crystal; symmetry; case; functional; remark; result
amorphous Al2O3 film surface with an areal OH density of 7.2/nm²; -; "Mo(CO)6 adsorbed on a full inhibitor layer of trichloro(propyl)silane (bound by Si(nPr)Cl3 + H* → SiC3H7Cl2* + HCl; 2.7 per nm²), 1.11 nm² of surface per supercell"; transition-state theory on rev-vdW-DF2//r2SCAN+rVV10; "not checked against measurements; one patch of a glass that a learned potential made; the slab has a lower form; with estimated vibrations"; "Arrhenius activation energy Ea,des for desorption of the intact molecule, T = 250 °C 0.49 eV; log10(k_des/s⁻¹) for molecular desorption at 150 °C 10.5; log10(k_des/s⁻¹) for molecular desorption at 250 °C 11.7; log10(k_des/s⁻¹) for molecular desorption at 350 °C 12.4"
cluster of 6 Ru atoms on freestanding single-layer MoS2 with one S vacancy per 16 top-layer S sites; -; not reacted with the substrate; r2SCAN+rVV10; "this method missed its lab check; the flat form isn't level"; energy of the heaped or upright form less the flat-lying form -1.68 eV
Ga vacancy near the interface of Al2O3 on GaN(0001); -; 3.4 Å into the GaN from interface 1, the Ga face, (0001), of GaN against Al2O3, at a site bonded to 4 N, Fermi level at the VBM of GaN, against α-Ga; r²SCAN; "one site in one model; the defect moves or rebonds away from this site; includes a wider rearrangement of the stack; not converged with the cell's size; not checked against measurements"; "E_f (q = +4) 3.84 eV; E_f (q = +3) 3.72 eV; E_f (q = +2) 4.60 eV"
clean Ru(0001) surface; -; thiophene adsorbed, 1.01 nm² of surface per supercell; transition-state theory on r2SCAN+rVV10; -; "Arrhenius activation energy Ea,des for desorption of the intact molecule, T = 250 °C 2.90 eV; log10 of the pre-exponential factor for molecular desorption in s⁻¹ at 250 °C 18.3; log10(k_des/s⁻¹) for molecular desorption at 150 °C -16.3; log10(k_des/s⁻¹) for molecular desorption at 250 °C -9.6; log10(k_des/s⁻¹) for molecular desorption at 350 °C -5.2; log10(k_des/s⁻¹) for molecular desorption at 450 °C -2.0"
HfZrO4; Pc; C on O's site, polar orthorhombic phase, Hf and Zr in alternate (001) planes, charge +3, spin 1/2, on the O site with 2 Hf and 2 Zr at a mean 2.19 Å, about C1 symmetry, nucleus: Hf with 7 O at 2.04 to 2.27 Å, 4.8 Å from the atom with the most spin; r2SCAN on HSE06 geometries; the isotropic part lacks core polarization; "isotropic hyperfine coupling constant of ¹⁷⁷Hf 12.9 MHz; axial hyperfine constant b of hafnium-177 with A∥ = a + 2b 0.53 MHz"
Mn at the Σ5 (210)[001] symmetric tilt grain boundary in fcc Rh; -; substituting for Rh, 3.1 solute atoms per nm²; LDA; -; m_Mn, magnetic moment of the Mn solute 3.52 Bohr magnetons
β-Si3N4(0001) with 6.0 Si-H and 6.0 NH per nm²; -; reaction N-H* + HfCl4 → N-HfCl3* + HCl, 1.50 nm² cell, gas at 10 Pa; transition-state theory on ωB97M-V//r2SCAN+rVV10; "r2SCAN+rVV10 missed its lab check on sticking probabilities; a lower path may exist; with estimated vibrations"; log10[k(250 °C)/s⁻¹] for the adsorbed precursor state reacting -10.7
Si; Fd-3m; B on Si's site at the 90° Shockley partial, Burgers vector 1/6⟨112⟩, line along ⟨110⟩, glide plane (111), core structure: glide set, with the single-period reconstruction, one defect per 15.4 Å of line; r²SCAN; -; "nearest-neighbour distance of B in the bulk, charge state -1 2.08 Å; Löwdin atomic charge on B in the bulk (q = -1) -0.76 e"
CH2NH2* dissociation into CH2* and NH2* on Co(0001); -; -; r2SCAN+rVV10//rev-vdW-DF2; not checked against measurements; energy change of the surface reaction, each species adsorbed on its own -0.14 eV
bare Ge(100) in the p(2×2) buckled-dimer reconstruction; -; "C atom (bonded to 3 H and Si; one of 3 alike) of intact adsorbed SiMe3(NMe2), areal coverage of 0.78 per square nanometer"; r2SCAN+rVV10; -; "C–H bond length 1.09 Å; C–Si bond length 1.86 Å; height z (z = 0 at the top heavy atom of the adsorbate-free surface) 2.9 Å"
non-crystalline Ga-Zn oxide of metal composition Ga:Zn = 1:1; -; "O atom (bonded to 2 Ga and 1 Zn; 2.71 Å from the defect) at interstitial H (charge +1; as a hydroxyl; nearest metals Zn at 2.3 Å, Zn at 2.4 Å, Zn at 2.5 Å, Zn at 2.8 Å and Zn at 3.2 Å)"; r²SCAN; "not checked against measurements; a learned potential made the glass; without the cell's charged background, about 0.2 eV higher per unit of positive charge; with the core hole its sign may differ"; "initial-state contribution to the O 1s binding energy shift from the average over O atoms in the defect-free film 0.40 eV; ΔEB(O 1s, initial state) with respect to the same site in the defect-free cell 0.13 eV"
amorphous InGaZnO4 (cooled at 270 K/ps); -; "O atom (bonded to 1 In and 3 Zn; 2.55 Å from the defect) at an O vacancy (charge 0; the missing O was bonded to 1 In and 3 Zn; nearest metals In at 1.4 Å, Zn at 1.7 Å, Zn at 2.1 Å, Zn at 2.4 Å and Ga at 3.7 Å)"; r²SCAN; "such values missed their lab check; a learned potential made the glass"; "oxygen-17 quadrupolar coupling C_Q 4.20 MHz; asymmetry parameter of the nuclear quadrupole interaction 0.39"
anatase polymorph of TiO2 with 4 Ga and 4 Sb incorporated substitutionally at Ti sites for every 8 formula units; -; lowest-energy config. found, stress = 0, SG P2/c, ideal anatase axes, a ≤ b; LDA; the same calculation in PBEsol on the r2SCAN+rVV10 structure missed its lab check; "optical dielectric constant ε_opt (E ∥ a) 4.08; relative permittivity at optical frequencies for E ∥ b 4.08; ε^∞_cc 4.14"
pentatitanium trisilicide (Ti5Si3); P63/mcm; (10-10) surface plane, outer planes as cut: Ti2/Ti2Si2/Ti2/Ti2 at depths of 0.0/1.6/3.2/3.8 Å; RPBE//rev-vdW-DF2; not checked against measurements; surface energy per unit area (at mid-range chemical potentials) 2.52 J/m2
(2×2)-O_fcc/Ir(111) at θ_O = 0.25; -; "C atom (bonded to 3 H and In; one of 3 alike) of intact adsorbed InMe3, areal coverage of 0.98 per square nanometer"; RPBE ΔSCF on r2SCAN+rVV10 geometries; "its lab check passed, but had no case like this; at best metastable, as a reacted form is lower"; C 1s core-electron binding energy (CEBE) from EF on a scale anchored to one measured line 282.03 eV
ligand exchange between [TeO(OH)5]⁻ and H3PO4 yielding [Te(HPO4)(OH)5]⁻ and H2O in aqueous solution; -; ligand, in any protonation state: phosphate; ωB97M-V/SMD//B3LYP-D4 with 12 explicit outer waters plus a DLPNO-CCSD(T) correction found without them; not checked against measurements, and ωB97M-V/SMD's mean absolute error on binding constants is 1.8 log units; decimal logarithm of the equilibrium constant K at 25 °C 1.1
amorphous indium gallium zinc oxide with an atomic ratio of In:Ga:Zn = 1:3:2; -; "O atom (of a hydroxyl; neighbours Zn at 2.04 Å (which has 4 O), In at 2.13 Å (5 O), Zn at 2.36 Å (5 O); H at 0.971 Å; 0.97 Å from the defect) at interstitial H (charge +1; as a hydroxyl; nearest metals Zn at 2.4 Å, Zn at 2.5 Å, In at 2.6 Å, Zn at 2.7 Å and Zn at 3.0 Å)"; r2SCAN with a full core hole; "such values missed their lab check; a learned potential made the glass"; "chemical shift of the O K absorption edge onset vs. the same atom with the defect absent 1.57 eV; O K-edge absorption centroid shift relative to the same atom without the defect 0.59 eV"
adsorbate-free Cu2O(111); -; ordered monolayer of the carboxylic acid C12H22O2 (R-COOH → RCOO* + H*, R = undec-10-enyl, H* on a surface anion), 1-molecule cell, 3.23 molecules/nm²; BEEF-vdW on rev-vdW-DF2 geometries; "this kind of calculation missed its lab check; such changes were mostly too negative; a non-stoichiometric surface may be more stable; protons moved, so the layer isn't quite the equation's product; includes a rearrangement of the surface"; work function shift relative to the uncoated surface, from the vacuum potential step in the absence of band bending -1.02 eV
NiSi; Pnma; interstitial Ni; r2SCAN + defect scattering theory; not checked against measurements; "Tr(Δρ0)/(3c) (c → 0) 3.79 μΩ cm per at.%; specific residual resistivity along the a axis (dilute limit) 3.84 μΩ cm per at.%; dilute-limit defect resistivity per at.% for current along b 3.64 μΩ cm per at.%; specific residual resistivity along the c axis (dilute limit) 3.90 μΩ cm per at.%"
gas-phase dissociation ZrCl3(OtBu) → ZrCl3 + OtBu; -; -; r2SCAN-D4//ωB97X-D3(BJ); not checked against measurements; bond cleavage energy at 0 K 5.01 eV
polar orthorhombic (Pca21) Hf0.5Zr0.5O2 with Sc on 3.12% of the cation sites and Ta on 3.12% of the cation sites; -; stress-free, one quasi-random Hf15Zr15ScTaO64 cell; r2SCAN+rVV10; -; "average volume per cation 33.38 Å³; average polar anion displacement relative to the fluorite structure 0.286 Å"
freestanding (001)-oriented ZrO2 thin film 6 cation layers thick, cut from the ferroelectric orthorhombic Pca2_1 phase; -; polar axis along c, 1×2 cell, OH⁻ added to the positive face and H⁺ to the negative face, 1 of each per 53 Å² cell; r2SCAN+rVV10; not checked against measurements; E_rel of the parent crystal (reference: bulk monoclinic P21/c) 34.8 meV per cation
surface reaction Ta(NH)Cl4(a) → Ta(NH)Cl3(a) + Cl(a) on the N termination of ε-TaN(10-11); -; -; RPBE//rev-vdW-DF2; "this method puts whole depositions too far uphill; a bond is so stretched that an adsorbate may be little more than its pieces"; energy change of the surface reaction, each species adsorbed on its own -1.51 eV
the aqueous cleavage of the Ga-Sb bond of Ga(OH)2(H2O)-SbH2 (a cluster model of GaSb) by HF; -; 3 further explicit waters, etchant at 1 mol/L, a path on which the metal first binds the new group; ωB97M-V/SMD//B3LYP-D4; "this method missed its lab check; includes the metal's uptake of water; the metal may hold too few waters"; relative Gibbs energy of the post-reaction complex (25 °C, separated reactants as zero) 1.0 kJ mol⁻¹
single layer of Ga2Se3 adopting an α-In2Se3-type lattice; -; biaxial strain of -1%, optimized from a polar starting geometry, lower metal four-coordinate and upper metal six-coordinate; HSE06 on r2SCAN+rVV10 geometries; not checked against measurements; "out-of-plane 2D polarisation (positive upwards) -12.02 pC/m; change in electrostatic potential from the vacuum below to the vacuum above -1.358 V"
the gas-phase dissociative electron attachment e⁻ + GeCl2I2 → GeCl2I + I⁻; -; -; r2SCAN-D4//ωB97X-D3(BJ); not checked against measurements; thermochemical reaction threshold ΔE(0 K) -0.68 eV
mixed-dimer (2×4) reconstruction of clean InP(001); -; reaction As2(g) → As2* (adsorption of a growth species), slab model with a 2.77 nm² lateral cell; r2SCAN+rVV10; "not checked against measurements; a bond of the slab itself opens"; ΔE_ads (negative when energetically favorable) -3.01 eV
α-cristobalite SiO2(101) with 4.9 F per nm²; -; ligand transfer F* + BCl3 → Cl* + BFCl2, which hands Cl to a top Si atom (originally bonded to 3 O and 1 F), 1.63 nm² cell; r2SCAN+rVV10; -; bond length of the newly formed Cl–Si bond in the product state 2.01 Å
the gas-phase dissociative electron attachment e⁻ + SiF3O → SiOF2⁻ + F; -; -; ωB97M-V//ωB97X-D3(BJ); not checked against measurements; thermochemical reaction threshold ΔE(0 K) 2.71 eV
transition state in the aqueous cleavage of the Si-O bond of Si(CH3)3-OSiH3 (a cluster model of a low-k organosilicate) by H3PO4; -; "3 further explicit waters, etchant at 1 mol/L, direct path with no adduct; at this point: Si-O forms, Si-O breaks and 3 H transfers"; B3LYP-D4/C-PCM; -; "d(Si–O) for the bond to the leaving group 1.882 Å; magnitude of the imaginary frequency ν‡ 544 cm-1; d(Si–O) of the forming bond 2.239 Å; bond angle between the attacking and departing groups 178 deg"
ZrO2:Y (Pca2₁, Y on 6.25% of cation sites, 1.56% of O sites vacant for charge balance), dopants filling adjacent (010) cation planes in turn; -; Zr30Y2O63 supercell, cell shape and volume relaxed to zero stress; r2SCAN+rVV10; not checked against measurements; "K_VRH 203 GPa; Hill-averaged shear modulus 100 GPa"
reaction CH2CHCH2NC(a) → CH2CHCHNC(a) + H(a) on δ-Ni2Si(100), Ni termination, b < a < c axis convention; -; -; optB88-vdW//rev-vdW-DF2; not checked against measurements; energy change of the surface reaction, each species adsorbed on its own 0.40 eV